Simulation summary

reaction Rh(cyclo[CH2CH2CHCHCH2CHCHCH])(Cp)* → Rh(Cp)* + cyclo[CH2CH2CHCHCH2CHCHCH]* on Rh(211) by rev-vdW-DF2 (remark: the barrier may be far too high, as the path may not begin at the reactant's lowest pose) → Rh-C distance in the transition state (breaking bond) 2.90 Å, magnitude of the transition state's imaginary frequency (rigid slab) 98 cm-1, net Bader charge on the adsorbate in the transition state -0.31 e, zero-point correction to the forward barrier -0.06 eV